Computed values

With r²SCAN, we obtain for BaSrTe2 (R-3m) a computed minimum direct band gap of 2.576 eV.